Formula	Space group	Case	Functional	Work function [eV]
Pd3NbMg2	P4/mmm, tetragonal	(110) face, 4.1 Å thick film	SG4	4.03
SnZr2	-	thin film exposing the (100) face, film thickness ~8 Å	SCAN+rVV10	3.89